formula, symmetry, system, method, remark, result
Au2CuSn3, R-3c, "(11-20) surface, 3.7 Å film", PBEsol, -, average DOS within approximately ±0.2 eV of the Fermi level 0.667 states/eV per atom
PdTa2S2Se4, Cm, "sheet, 1 layer", PBE+D3(BJ), -, average DOS within approximately ±0.2 eV of the Fermi level 0.148 states/eV per atom
corundum-type Ti2O3, -, -, PBE, doubtful, average DOS within approximately ±0.2 eV of the Fermi level 0.417 states/eV per atom
Sr2CuO3, Immm, "(001) face, 12.7 Å film", r2SCAN, doubtful, average DOS within approximately ±0.2 eV of the Fermi level 0.113 states/eV per atom
Pt2Ga3, -, "thin (0001)-oriented layer, about 10 Å thick", RPBE, -, average DOS within approximately ±0.2 eV of the Fermi level 0.186 states/eV per atom
In2NAs, P3m1, -, AM05, -, average DOS within approximately ±0.2 eV of the Fermi level 0.182 states/eV per atom; average electron speed at the Fermi level 3.998 10⁵ m/s
hcp Ag, P63/mmc, "(11-20) surface, 4.3 Å film", PBE, doubtful, average DOS within approximately ±0.2 eV of the Fermi level 0.244 states/eV per atom
RuPd2NiGe2, P4/nmm, "(100) face, 5.5 Å film", PBEsol, -, average DOS within approximately ±0.2 eV of the Fermi level 0.601 states/eV per atom
PdNiGeSi, Pmc21, "(010) face, 18.2 Å film", PBE, -, average DOS within approximately ±0.2 eV of the Fermi level 0.381 states/eV per atom
Ni3Si, Pm-3m, -, LDA, doubtful, average DOS within approximately ±0.2 eV of the Fermi level 0.461 states/eV per atom
YRu2P2, I4/mmm, "(100) face, 8.0 Å film", AM05, -, average DOS within approximately ±0.2 eV of the Fermi level 0.558 states/eV per atom
In, P63/mmc, "(0001) face, 8.1 Å film", rSCAN, -, average DOS within approximately ±0.2 eV of the Fermi level 0.469 states/eV per atom